DFT results

LAK on r2SCAN geometries run on heavily Zn-doped GaAlAs2 (P-4m2) with 3.12% substitution on the Ga sublattice (3.4×10²⁰ cm⁻³), ordered alloy, periodic dopants in charge state q = 0, undoped lattice parameters from r2SCAN, w/o SOC (remark: not checked against measurements) finished: shift of the valence band edge on doping (aligned at the host's cores) = 0.061 eV, spectral weight kept by the valence band edge = 94 %, share of the valence band edge on Zn = 2.1 %, shift of the conduction band edge on doping (aligned at the host's cores) = 0.038 eV, spectral weight kept by the conduction band edge = 97 %, share of the conduction band edge on Zn = 0.3 %
r2SCAN with HSE06 band edges run on CN4Si2 (Aea2, No. 41), Pt_C defect (remark: spin-orbit coupling matters here, and is left out; less sure for a partly filled d or f shell; an unsure finite-size correction; the carriers may be the host's own; a charge may not be stable; the host's gap may be too narrow) finished: transition level above valence band (-2/-3) = 4.91 eV, transition level below conduction band (-2/-3) = 0.86 eV, transition level above valence band (-3/-4) = 5.40 eV, transition level below conduction band (-3/-4) = 0.37 eV
HSE06 run on α-quartz O2Si, (F_O–C_O) defect complex, μ_tot(q = 0) = 1 μB, μ_tot(q = -1) = 0 μB (remark: such energies were too low in their lab check) finished: vertical emission energy if radiative (electron capture at charge 0) = 2.18 eV, vertical photoionization energy (electron release from charge -1) = 4.55 eV, vertical emission energy if radiative (hole capture at charge -1) = 3.28 eV, vertical photoionization energy (hole release from charge 0) = 5.65 eV
LAK with a full core hole on r2SCAN geometries run on Ga-Zn-O in the amorphous phase (Ga:Zn at. ratio 5:1), O atom (neighbours Ga at 1.88 Å (which has 5 O), Ga at 2.01 Å (5 O), Zn at 2.02 Å (4 O), Zn at 2.30 Å (4 O)), melt-quench model no. 5, without defects, 1 eV smearing, energy calibration from the experimental ZnO peak position (remark: such values missed their lab check; a learned potential made the glass) finished: onset of the O K-edge absorption (where the cross-section reaches 0.25 Mb) = 532.44 eV, centroid of the O K-edge absorption (over 528 to 548 eV) = 538.55 eV, peak energy of the O K-edge absorption (1st of 3 peaks) = 534.4 eV, peak energy of the O K-edge absorption (2nd of 3 peaks) = 537.6 eV, peak energy of the O K-edge absorption (3rd of 3 peaks) = 541.6 eV
r2SCAN run on amorphous InGaZnO4 (cooled at 3 K/ps), In atom (bonded to 6 O; to 7 O without the defect; 3.11 Å from the defect) at an O vacancy (charge 0; the missing O was bonded to 2 In and 1 Ga; nearest metals In at 1.4 Å, In at 2.3 Å, Ga at 2.4 Å, In at 3.1 Å and Zn at 3.2 Å) (remark: not checked against measurements; a learned potential made the glass; with the core hole its sign may differ) finished: initial-state In 1s binding-energy shift (relative to its element's mean in the defect-free film) = 0.46 eV, initial-state In 1s binding-energy shift (relative to the same atom without the defect) = -0.02 eV
r2SCAN run on amorphous In-Ga oxide (In:Ga = 1:1), Ga atom (with a share of the trapped electrons; neighbours O at 1.85 and 1.88 Å; H at 1.60 Å; nearest metal In at 2.57 Å; 1.27 Å from the defect) at an O vacancy with one H 2.4 Å away (charge -1; as H on metal; the missing O was bonded to 1 In and 2 Ga; the metals nearest to the vacant site are Ga at 1.3 Å, In at 1.9 Å, Ga at 2.2 Å, Ga at 3.6 Å and In at 3.6 Å) (remark: not checked against measurements; a learned potential made the glass; metals trap two of the electrons, and in HSE06 such forms are almost never as stable as charge +1; without the cell's charged background, about 0.2 eV higher per unit of positive charge; with the core hole its sign may differ) finished: initial-state Ga 1s binding-energy shift (relative to its element's mean in the defect-free film) = -0.12 eV, initial-state Ga 1s binding-energy shift (relative to the same atom without the defect) = -0.04 eV
PBEsol on HSE06 geometries run on monoclinic O2Zr, (Y_Zr–N_O) defect complex, charge +3, spin 1/2, on the O site with 3 Zr at a mean 2.09 Å, about C1 symmetry, nucleus: Zr with 7 O at 2.02 to 2.35 Å, 3.15 Å from the atom with the most spin (remark: the isotropic part lacks core polarization) finished: axial ⁹¹Zr hyperfine coupling b (A∥ = a + 2b) = -2.73 MHz
LC-ωPBE-D3(BJ)/SMD//B3LYP-D4 run on aqueous oxidation of the Si-H bond of Si(OSiH3)(SiH3)2-H (a cluster model of silicon's native oxide) by H2SO5, one-step oxidation by 1 molar preassociated etchant with 3 added explicit waters (remark: this method missed its lab check; the change with temperature is unreliable) finished: log10 of the Eyring rate per bond in s⁻¹ (80 °C, 1 mol/L of preassociated etchant) = -10.1, log10 of the Eyring rate per bond in s⁻¹ (130 °C, 1 mol/L of preassociated etchant) = -8.3
PBEsol on HSE06 geometries run on Si-I, (Se_Si–N_Si) defect complex, charge 0, spin 1/2, about C3v symmetry, nucleus: Se with 3 Si at 2.42 to 2.43 Å, part of the defect, 2.42 Å from the atom with the most spin (remark: the cell is far too small for this state; sensitive to the k-mesh; the isotropic part lacks core polarization; in a test radical the isotropic part was over 25% off the all-electron value) finished: isotropic ⁷⁷Se hyperfine coupling a = 550 MHz, axial ⁷⁷Se hyperfine coupling b (A∥ = a + 2b) = 4.43 MHz
PBEsol on HSE06 geometries run on wurtzite ZnO (P63mc), Ag on Zn's site next to In on Zn's site, charge +1, spin 1/2, about C1 symmetry, nucleus: In with 4 O at 2.01 to 2.06 Å, part of the defect, 3.55 Å from the atom with the most spin (remark: rough, as it's sensitive to the k-mesh; the isotropic part lacks core polarization) finished: isotropic ¹¹⁵In hyperfine coupling a = -1.44 MHz, axial ¹¹⁵In hyperfine coupling b (A∥ = a + 2b) = -0.33 MHz
HSE06 on r2SCAN geometries run on a-InGaZnO (In:Ga:Zn = 5:1:6), In atom (bonded to 5 O; to 6 O without the defect; 3.91 Å from the defect) at interstitial H (charge -1; as a hydroxyl; nearest metals Zn at 2.3 Å, Zn at 2.4 Å, Zn at 2.5 Å, In at 2.5 Å and Zn at 2.8 Å) (remark: such values missed their lab check, which had only other elements; a learned potential made the glass; it may ionize in a larger cell; metals trap two of the electrons, and in HSE06 such forms are almost never as stable as charge +1; the sign means little, as η is near 1) finished: quadrupole coupling C_Q of ¹¹⁵In = 161 MHz
ωB97M-V/C-PCM//B3LYP-D4 run on aqueous-phase scission of the tin–oxygen bond in Sn(OH)3-OSn(OH)3 (a molecular model for SnO2) by the F⁻ ion, 6 additional explicit water molecules, 1 M etchant, pathway in which the metal first binds the incoming group (remark: this method missed its lab check; the change with temperature is unreliable; rough, as its top isn't a saddle; the metal has fewer neighbors than in many solids, so may react far more easily than its film; the metal may hold too few waters; ωB97M-V's barriers on metals are below measured ones; forms with a further bridge, which can be much lower, were left out) finished: log10 of the Eyring rate per bond in s⁻¹ (80 °C, 1 mol/L of etchant) = 5.6
r2SCAN + transition-state theory run on interstitial Cl in amorphous In-Ga-Zn-O with an In:Ga:Zn atomic ratio of 2:1:2, averaged over sites (remark: a learned potential made the glass; not checked against measurements; a lower hop is often missed; one hop doesn't show how mobile it is) finished: log10 of the lowest-barrier hop's rate per second (charge -1, Cl moves to another place, at 100 °C) = -4.8, log10 of the lowest-barrier hop's rate per second (charge -1, Cl moves to another place, at 250 °C) = 0.3, log10 of the lowest-barrier hop's rate per second (charge -1, Cl moves to another place, at 400 °C) = 3.1
r2SCAN with semicore states run on In-Ga-O in the amorphous phase (In:Ga at. ratio 2:1), O atom (bonded to 3 In and 1 Ga at 1.86 to 2.39 Å), defect-free, melt-quenched sample 8 (remark: such values missed their lab check; a learned potential made the glass) finished: quadrupole coupling C_Q of ¹⁷O = 3.71 MHz
PBE0-D3(BJ)/SMD//B3LYP-D4 with no outer waters run on aqueous conversion of [Pb(C4H5O6)(H2O)4]⁺ (roughly square pyramidal, singlet, ligand bound by 1 carboxyl O, protonated at alcohol O ×2 and carboxyl O) to [Pb(C4H5O6)(H2O)2]⁺ (pyramidal, with the ion at the apex, singlet, ligand bound by 1 alcohol OH and 1 carboxyl O, protonated at alcohol O, carboxyl O and coordinated alcohol O), balanced by liquid water; ligand, in any protonation state: L-tartrate (remark: not checked against measurements) finished: standard Gibbs energy change at 25 °C = -5.0 kJ/mol
PBE0-D3(BJ)//ωB97X-D3(BJ) run on gas-phase reaction WCl5 + SiH3OH → W(OSiH3)Cl4 + HCl, second reactant: a molecular model of a lone silanol, in its smallest model; surface modeled: silica (remark: not checked against measurements; strong spin-orbit coupling is left out) finished: activation enthalpy at 298 K (from separated reactants, doublet path) = -9.2 kJ/mol